Computed values

- uncovered (110) face of molybdenum, surface Mo atom (bonded to 10 Mo, and to C and Al of the adsorbate; 0.1 Å above the adsorbate-free surface's top heavy atom) beside intact adsorbed AlHMe2, adsorbed at a surface density of 0.89 × 10¹⁴ per cm²: r2SCAN+rVV10 (remark: partly dissociated, with a bond stretched by over 18%; at best metastable, as a reacted form is lower) minimum Mo–Mo bond length 2.68 angstrom, d_max(Mo–Mo) 3.25 angstrom, bond length between surface Mo and adsorbate C 2.33 angstrom, bond length between surface Mo and adsorbate Al 2.66 angstrom